Simulation summary

TaS2 in No. 205
functional: DFT-r2SCAN
remark: doubtful: it includes the strain energy of another functional's geometry
energy relative to the P-6m2 phase: 428.9 meV per atom

W3Ir2Ni in P4/mmm
functional: MS-B86bl
mean atomic volume: 14.2 Å3/atom